Calculated properties

ordered Hf0.5Zr0.5N in Pmmn, No. 59, neutral V_Hf defect, 32-atom supercell, elemental reference states by vdW-DF2 (remark: doubtful: it includes the strain energy of another functional's geometry) → formation enthalpy 2.6 eV
ordered In0.5Ga0.5As0.375Sb0.625 in P1, No. 1, neutral Sb_Ga defect (site 4 of 4), 32-atom supercell, elemental reference states by r²SCAN (remark: doubtful) → formation enthalpy 1.7 eV
In2Al5P3Sb4 in Cm, No. 8, neutral V_Al defect (site 5 of 5), 42-atom supercell, elemental reference states by LDA (remark: doubtful: it includes the strain energy of another functional's geometry) → formation enthalpy 2.3 eV
Ba2SiSe5 in Cm, No. 8, neutral Se_Si defect, 32-atom supercell, elemental reference states by r²SCAN+SOC (remark: doubtful: it includes the strain energy of another functional's geometry) → formation enthalpy 2.8 eV
Rb2ZnAsH in P21/m, No. 11, neutral V_Rb defect (17-fold site), 30-atom supercell, elemental reference states by MACE-MPA-0 (machine-learned potential) → formation enthalpy 1.0 eV
In2GaP2As in Cm, No. 8, neutral As_In defect (next to 1 As and 3 P), 36-atom supercell, elemental reference states by HSE06 (remark: doubtful: it includes the strain energy of another functional's geometry) → formation enthalpy 2.3 eV
TiPt4S3Se7 in P3m1, neutral Se-on-S antisite (site 3 of 3), 45-atom cell, from the pure elements by r²SCAN+D3(BJ) → formation enthalpy 0.0 eV
CoPtSe4, neutral V_Co defect in a sheet, 36-atom supercell, elemental reference states by LDA (remark: doubtful: it includes the strain energy of another functional's geometry) → formation enthalpy 2.6 eV
AuCu7Sn8 in P2/m, neutral Cu vacancy (site 2 of 5), 32-atom cell, from the pure elements by AM05 (remark: doubtful: it includes the strain energy of another functional's geometry) → formation enthalpy 0.5 eV
Ga3Al3As4Sb2 in Pmm2, No. 25, neutral Ga_Sb defect (site 2 of 2), 24-atom supercell, elemental reference states by r²SCAN → formation enthalpy 1.7 eV
SnPtO4 in P2/m, No. 10, neutral Sn_Pt defect, 24-atom supercell, elemental reference states by LDA (remark: doubtful: it includes the strain energy of another functional's geometry) → formation enthalpy -3.8 eV
Sc2Pd2Ag in P4/mbm, No. 127, neutral B_i defect, 30-atom supercell, elemental reference states by PBEsol → formation enthalpy 0.9 eV
Zn7Se6Te in Imm2, No. 44, neutral V_Se defect (site 3 of 3), 28-atom supercell, elemental reference states by MACE-MPA-0 (machine-learned potential) → formation enthalpy 3.5 eV
CaFeOSe in Pnma, No. 62, neutral V_Ca defect, 32-atom supercell, elemental reference states by HSE06 (remark: doubtful: it includes the strain energy of another functional's geometry) → formation enthalpy 5.3 eV
MnCo3Ga2 in Cmmm, neutral Ga-on-Mn antisite, 24-atom cell, from the pure elements by HSE06 (remark: doubtful: it includes the strain energy of another functional's geometry) → formation enthalpy 0.1 eV
MgIr2O6 in P42/mnm, No. 136, neutral V_Ir defect, 36-atom supercell, elemental reference states by vdW-DF-cx (remark: doubtful: it includes the strain energy of another functional's geometry) → formation enthalpy 5.6 eV
AuNi5Se8 in F-43m, No. 216, neutral V_Se defect (next to 1 Au and 3 Ni), 28-atom supercell, elemental reference states by PET-OMat-S (machine-learned potential) → formation enthalpy 1.0 eV
ordered PtSe1.5Te0.5 in P2/m, No. 10, neutral V_Te defect, 24-atom supercell, elemental reference states by r²SCAN (remark: doubtful: it includes the strain energy of another functional's geometry) → formation enthalpy 1.7 eV
Au2Cu3InSn6 in R-3, No. 148, neutral Au_Cu defect (next to 1 Au, 1 In and 6 Sn), 24-atom supercell, elemental reference states by r²SCAN → formation enthalpy -0.2 eV
BaRh2B2 in I4/mmm, neutral Ba vacancy, 25-atom cell, from the pure elements by MACE-MPA-0 (machine-learned potential) → formation enthalpy 2.4 eV
Li5AlS4 in P21/m, No. 11, neutral Al_S defect (site 2 of 3), 40-atom supercell, elemental reference states by HSE06 (remark: doubtful: it includes the strain energy of another functional's geometry) → formation enthalpy 6.1 eV
Au5Ag in P4/mmm, neutral N interstitial, 24-atom cell, Ag-rich by MS-B86bl (remark: doubtful: it includes the strain energy of another functional's geometry) → formation enthalpy 4.3 eV
ordered InSe0.5S0.5 in P-3m1, No. 164, neutral V_In defect (next to 1 In and 3 Se), 32-atom supercell, elemental reference states by r²SCAN+D3(BJ) → formation enthalpy 3.2 eV
ordered Si0.5Sn0.5 in Imm2, No. 44, neutral V_Si defect (site 4 of 5), 30-atom simulation cell, Sn-rich chemical potentials by PBEsol (remark: doubtful) → formation enthalpy 1.4 eV